Simulation summary

BaSrTe2 (P4/mmm), +2% uniaxial strain along [001]
functional: DFT (PBEsol)
calculated lowest direct bandgap: 1.472 eV

Fr4Na4Te3Se (I4mm), +3% uniaxial strain along [110]
functional: HSE06 hybrid DFT
calculated lowest direct bandgap: 2.450 eV
total energy per atom referenced to zero strain: 2.339 meV atom⁻¹
applied uniaxial stress (σ > 0 for tension): 0.637 GPa

CdSbO2F (P21/m), +0.5% biaxial strain in the (100) plane
functional: rVV10
calculated lowest direct bandgap: 2.107 eV

HfPb₂GeO₈ (Immm, #71)
functional: LAK
calculated lowest direct bandgap: 0.985 eV

CuIn₂AsSe₂ (I-4m2, #119)
functional: HSE06 hybrid DFT
calculated lowest direct bandgap: 0.480 eV

ordered PbSe₀.₂₅S₀.₅Te₀.₂₅ (Pmmm, #47)
functional: DD-r2SCANH
calculated lowest direct bandgap: 0.559 eV

Ca₂MgSe₃ (P-3m1, #164)
functional: HSE06 hybrid DFT
calculated lowest direct bandgap: 3.681 eV

ilmenite-type LiNbO₃, under biaxial strain of +1% in the (0001) plane
functional: DFT (PBEsol)
calculated lowest direct bandgap: 3.953 eV
experiment: unstrained LiNbO3 (R3c): smallest direct gap 4.0 eV (single crystal, 298 K, direct transition)

ordered Hg₀.₁₂₅Zn₀.₈₇₅S (P3m1, #156)
functional: DFT (PBEsol)
calculated lowest direct bandgap: 0.981 eV

InAl₇N₅AsP₂ (Pm, #6), +2% uniaxial deformation along [010]
functional: GW (G0W0@HSE06)
calculated lowest direct bandgap: 1.226 eV

MgLaAuP₂ (P3m1, #156)
functional: PBE0
calculated lowest direct bandgap: 2.104 eV

ordered MgSe₀.₇₅Te₀.₂₅ (Cm, #8)
functional: HSE06 hybrid DFT
calculated lowest direct bandgap: 2.926 eV

ScInAl2N4 (C2/m), +1% biaxial strain in the (001) plane
functional: HSE06 hybrid DFT
calculated lowest direct bandgap: 3.239 eV

ordered Mg₀.₂₅Hg₀.₅Zn₀.₂₅Te (P3m1, #156), cell parameters taken from CdHg₂ZnTe₄
functional: r2SCAN0
calculated lowest direct bandgap: 1.708 eV

InAl3Sb2As2 (Amm2)
functional: HSE06 hybrid DFT
calculated lowest direct bandgap: 0.946 eV
harmonic mean of the directional hole effective masses: 0.178 m_e
shear modulus (VRH average): 34.18 GPa
E_Hill: 86.29 GPa
Hill-averaged Poisson ratio: 0.262
Vickers hardness predicted by an empirical model: 5.161 GPa

NaInHfF₆ (P312, #149)
functional: rSCAN
calculated lowest direct bandgap: 4.573 eV

Cs₂Rb₂NaAg₃S₄ (Fmm2, #42)
functional: HSE06 hybrid DFT
calculated lowest direct bandgap: 2.137 eV

TiAuIn (F-43m, #216), under biaxial strain of +2% in the (001) plane
functional: DFT (PBEsol)
calculated lowest direct bandgap: 0.582 eV

AlB₄P₄Sb (I-4, #82)
functional: r2SCAN meta-GGA
calculated lowest direct bandgap: 1.974 eV

rock-salt NaF, under biaxial strain of -1.5% in the (111) plane
functional: HSEsol
calculated lowest direct bandgap: 8.635 eV
experiment: unstrained NaF (Fm-3m): band gap 11.5 eV (approximate)

Mg₃Zn₃S₂Te₄ (P3m1, #156)
functional: HISS
calculated lowest direct bandgap: 1.841 eV
harmonic mean of the directional hole effective masses: 0.366 m_e

MgZn3S3Se (Amm2), -3% biaxial strain in the (001) plane
functional: PBEsol0
calculated lowest direct bandgap: 3.655 eV

PbAs₂O₆ (P-31m, #162)
functional: HSE06 hybrid DFT
calculated lowest direct bandgap: 3.971 eV

ordered Ge₀.₅Sn₀.₅SSe (Cm, #8), cell parameters taken from ZrSnS₂Se₂
functional: HSE06+D3(BJ)
calculated lowest direct bandgap: 1.211 eV

ordered In₀.₅Ga₀.₅P₀.₅Sb₀.₅ (P3m1, #156)
functional: r2SCAN meta-GGA
calculated lowest direct bandgap: 0.298 eV

Ga2TeS (P-3m1)
functional: HSEsol
calculated lowest direct bandgap: 1.452 eV

GaCl2Br (C2/m), at 3 GPa
functional: HSE06+D3
calculated lowest direct bandgap: 5.098 eV

ZnSc2SeS3 (Cm), on the lattice of ZnGa2SeS3
functional: DFT-LDA
calculated lowest direct bandgap: 1.441 eV

La₂B₂O₄SeS (Cm, #8)
functional: DFT-LDA
calculated lowest direct bandgap: 2.783 eV

Pb5Se3Te2 (Immm), at 1 GPa
functional: AM05
calculated lowest direct bandgap: 0.338 eV

ordered Sc₀.₄In₀.₄Al₀.₂N (R3m, #160)
functional: HSE06 hybrid DFT
calculated lowest direct bandgap: 3.394 eV

LiBrF₆ (R-3m, #166)
functional: DD-RSH-CAM
calculated lowest direct bandgap: 7.845 eV